When InRh6V (space group P4/mmm) is calculated with r²SCAN, the density ρ is 11.39 g/cm3, the average distance from each atom to its closest neighbor is 2.656 Å, the a-axis lattice constant is 3.839 Å, the c-axis lattice parameter is 7.744 Å and the Rh-site bond length averaged over the 12 nearest neighbours is 2.723 Å.
When C5H7F2N5 (space group Pnma) is calculated with HSE06+D3, the density ρ is 1.693 g/cm3, the average distance from each atom to its closest neighbor is 1.150 Å, the a-axis lattice constant is 13.11 Å, the length of lattice vector b is 6.196 Å, the c-axis lattice parameter is 8.460 Å and the mean first-shell distance ⟨R⟩ for the F site is 1.350 Å.
We ran HSE06 on Ga3O14Si2TaZn3 (space group P321) and found that its density ρ is 5.603 g/cm3, its average distance from each atom to its closest neighbor is 1.781 Å, its a-axis lattice constant is 7.864 Å, its c-axis lattice parameter is 4.794 Å and its Ga-site bond length averaged over the 4 nearest neighbours is 1.861 Å.
When 1T-TaS2 (space group P-3m1) is calculated with rev-vdW-DF2, the density ρ is 7.106 g/cm3, the average distance from each atom to its closest neighbor is 2.475 Å, the a-axis lattice constant is 3.350 Å, the c-axis lattice parameter is 5.894 Å and the Ta-site bond length averaged over the 6 nearest neighbours is 2.475 Å. As measured, it has a density of 7.16 g/cm³ (1s, x-ray) and a = 3.365, c = 5.897 Å (1T, subcell of a superstructure).
We ran PBEsol on Au5InS4 (space group P-1) and found that its density ρ is 9.503 g/cm3, its average distance from each atom to its closest neighbor is 2.338 Å, its a-axis lattice constant is 4.066 Å, its length of lattice vector b is 7.571 Å, its c-axis lattice parameter is 7.715 Å and its In-site bond length averaged over the 6 nearest neighbours is 2.710 Å.
We ran r2SCAN+rVV10 on MoTiTe4 (space group P2/m) (remark: doubtful: a missing or small moment may come from starting with too little spin, or none) and found that its density ρ is 6.856 g/cm3, its average distance from each atom to its closest neighbor is 2.748 Å, its a-axis lattice constant is 6.329 Å, its length of lattice vector b is 3.658 Å, its c-axis lattice parameter is 6.845 Å and its conventional-cell β is 90.30 °.
When AlCu3O6Sc (space group R3m) is calculated with PBEsol, the density ρ is 4.972 g/cm3, the average distance from each atom to its closest neighbor is 1.924 Å, the a-axis lattice constant is 3.187 Å, the c-axis lattice parameter is 40.84 Å and the Cu-site bond length averaged over the 4 nearest neighbours is 1.949 Å.
When Co3FePd (space group P21/m) is calculated with r²SCAN, the density ρ is 9.396 g/cm3, the average distance from each atom to its closest neighbor is 2.465 Å, the a-axis lattice constant is 5.740 Å, the length of lattice vector b is 3.617 Å, the c-axis lattice parameter is 5.773 Å and the conventional-cell β is 90.45 °.
We ran r²SCAN on Al6NbZr (space group Amm2) and found that its density ρ is 4.391 g/cm3, its average distance from each atom to its closest neighbor is 2.809 Å, its a-axis lattice constant is 8.047 Å, its length of lattice vector b is 5.696 Å, its c-axis lattice parameter is 17.13 Å and its Al-site bond length averaged over the 12 nearest neighbours is 2.849 Å.
We ran r²SCAN on AgAl3CoIr (space group I4/mmm) and found that its density ρ is 8.805 g/cm3, its average distance from each atom to its closest neighbor is 2.558 Å, its a-axis lattice constant is 4.040 Å and its Ir-site bond length averaged over the 8 nearest neighbours is 2.529 Å.
When TiMoCu4Ag2 (space group P-4m2) is calculated with r²SCAN, the density ρ is 8.693 g/cm3, the average distance from each atom to its closest neighbor is 2.656 Å, the a-axis lattice constant is 3.756 Å, the c-axis lattice parameter is 8.312 Å and the Cu-site bond length averaged over the 12 nearest neighbours is 2.753 Å.
We ran r²SCAN on AlAs2In2Sb (space group P-3m1) and found that its density ρ is 6.350 g/cm3, its average distance from each atom to its closest neighbor is 2.791 Å, its a-axis lattice constant is 3.944 Å, its c-axis lattice parameter is 10.25 Å and its As-site bond length averaged over the 6 nearest neighbours is 2.750 Å.
When Pb5Ge3O8 (space group I4mm) is calculated with r²SCAN, the density ρ is 8.071 g/cm3, the average distance from each atom to its closest neighbor is 2.116 Å, the a-axis lattice constant is 7.621 Å, the c-axis lattice parameter is 9.792 Å and the Ge-site bond length averaged over the 4 nearest neighbours is 2.056 Å.
We ran r²SCAN on AgBiSb2Te4 (space group Cmmm) and found that its density ρ is 7.327 g/cm3 and its average distance from each atom to its closest neighbor is 3.067 Å.
We ran PBEsol on Lu2SbTe (space group Fd-3m) and found that its density ρ is 9.264 g/cm3, its average distance from each atom to its closest neighbor is 2.974 Å, its a-axis lattice constant is 11.98 Å and its Lu-site bond length averaged over the 6 nearest neighbours is 2.995 Å.
We ran r²SCAN on La4PtS2Se (space group Imma) (Imma chemical order, 46% hetero-pairs) and found that its density ρ is 6.849 g/cm3, its average distance from each atom to its closest neighbor is 2.954 Å, its a-axis lattice constant is 8.363 Å, its length of lattice vector b is 8.517 Å and its c-axis lattice parameter is 12.17 Å.
When Re2Se5Ta2Te3 (space group P3m1) is calculated with rev-vdW-DF2, the density ρ is 9.111 g/cm3, the average distance from each atom to its closest neighbor is 2.627 Å, the a-axis lattice constant is 3.499 Å, the c-axis lattice parameter is 25.98 Å and the Ta-site bond length averaged over the 6 nearest neighbours is 2.653 Å.
When Al3AuNb2 (space group R-3m) is calculated with r²SCAN, the density ρ is 8.009 g/cm3, the average distance from each atom to its closest neighbor is 2.669 Å, the a-axis lattice constant is 5.205 Å, the c-axis lattice parameter is 12.29 Å and the Au-site bond length averaged over the 6 nearest neighbours is 2.541 Å.
We ran r²SCAN on Hf2Si2V (space group P4/mbm) and found that its density ρ is 9.432 g/cm3, its average distance from each atom to its closest neighbor is 2.525 Å, its a-axis lattice constant is 6.592 Å, its c-axis lattice parameter is 3.760 Å and its V-site bond length averaged over the 4 nearest neighbours is 2.592 Å.
When SrCaSe4 (space group Cmmm) is calculated with PBEsol, the density ρ is 4.477 g/cm3 and the average distance from each atom to its closest neighbor is 2.795 Å.
When Pd3Ru (space group Pm-3m) is calculated with r²SCAN, the density ρ is 11.98 g/cm3, the average distance from each atom to its closest neighbor is 2.741 Å, the a-axis lattice constant is 3.877 Å and the Ru-site bond length averaged over the 12 nearest neighbours is 2.741 Å.
We ran r²SCAN on NbRu3TiW (space group P4mm) and found that its density ρ is 11.53 g/cm3, its average distance from each atom to its closest neighbor is 2.646 Å, its a-axis lattice constant is 2.986 Å, its c-axis lattice parameter is 10.14 Å and its Ti-site bond length averaged over the 12 nearest neighbours is 2.736 Å.
We ran HSE06 on Mg3HgTeSe3 (space group Ima2) and found that its density ρ is 4.616 g/cm3, its average distance from each atom to its closest neighbor is 2.611 Å, its a-axis lattice constant is 8.654 Å, its length of lattice vector b is 8.658 Å and its c-axis lattice parameter is 12.25 Å.
We ran r2SCAN+D3(BJ) on Ga4Li4Se7Te (space group P3m1) and found that its density ρ is 4.644 g/cm3, its average distance from each atom to its closest neighbor is 2.528 Å, its a-axis lattice constant is 3.783 Å, its c-axis lattice parameter is 28.48 Å and its Li-site bond length averaged over the 4 nearest neighbours is 2.557 Å.
We ran r²SCAN on InLa6Pb2 (space group P-62m) and found that its density ρ is 7.279 g/cm3, its average distance from each atom to its closest neighbor is 3.356 Å, its a-axis lattice constant is 8.851 Å, its c-axis lattice parameter is 4.582 Å and its Pb-site bond length averaged over the 9 nearest neighbours is 3.435 Å.
We ran r²SCAN on Br2O2W (space group P4/mmm) and found that its density ρ is 4.967 g/cm3, its average distance from each atom to its closest neighbor is 2.125 Å, its a-axis lattice constant is 3.791 Å, its c-axis lattice parameter is 8.740 Å and its W-site bond length averaged over the 4 nearest neighbours is 1.895 Å.
We ran PBEsol on CdMg2S4Zn (space group P3m1) and found that its density ρ is 3.310 g/cm3, its average distance from each atom to its closest neighbor is 2.409 Å, its a-axis lattice constant is 3.971 Å, its c-axis lattice parameter is 13.03 Å and its Mg-site bond length averaged over the 4 nearest neighbours is 2.436 Å.
When CoPd2 (space group Cmcm) is calculated with PBEsol, the density ρ is 11.23 g/cm3, the average distance from each atom to its closest neighbor is 2.607 Å, the a-axis lattice constant is 3.744 Å, the length of lattice vector b is 11.31 Å, the c-axis lattice parameter is 3.796 Å and the Pd-site bond length averaged over the 12 nearest neighbours is 2.673 Å.
We ran HSE06 on Ba2CaOP2Sr (space group Cmme) and found that its density ρ is 4.217 g/cm3, its average distance from each atom to its closest neighbor is 2.739 Å, its a-axis lattice constant is 6.718 Å, its length of lattice vector b is 16.72 Å and its c-axis lattice parameter is 6.736 Å.
We ran PBEsol on CdGeO4Tl2 (space group I-4) and found that its density ρ is 7.979 g/cm3, its average distance from each atom to its closest neighbor is 2.079 Å, its a-axis lattice constant is 5.978 Å, its c-axis lattice parameter is 7.663 Å and its Tl-site bond length averaged over the 4 nearest neighbours is 2.787 Å.
When Cu4O5U (space group I4/m) is calculated with r²SCAN, the density ρ is 8.034 g/cm3, the average distance from each atom to its closest neighbor is 1.964 Å, the a-axis lattice constant is 6.932 Å, the c-axis lattice parameter is 4.923 Å and the Cu-site bond length averaged over the 6 nearest neighbours is 2.315 Å.
We ran r²SCAN on LaSn (space group Pm-3m) and found that its density ρ is 6.822 g/cm3, its average distance from each atom to its closest neighbor is 3.441 Å, its a-axis lattice constant is 3.973 Å and its Sn-site bond length averaged over the 8 nearest neighbours is 3.441 Å.